DFT results

crystal  system  method  ²⁷Al nuclear quadrupole coupling constant (NQCC) [MHz]  spin density integrated over the atom's Voronoi cell [electrons]
AlN  (B_Al + O_N) complex, charge 0, spin 1/2, about Cs symmetry, nucleus: Al with 4 N at 1.88 to 1.93 Å and 1 B at 2.46 Å, 2.46 Å from the atom with the most spin, mean of 2 alike  r2SCAN on HSE06 geometries  -2.26  0.063
α-Al2O3  (C_O + Zn_Al) complex, charge -1, spin 1, about C1 symmetry, nucleus: Al with 5 O at 1.87 to 2.01 Å and 1 C at 1.91 Å, 1.91 Å from the atom with the most spin  DD-PBE0 on HSE06 geometries  -13.7  0.012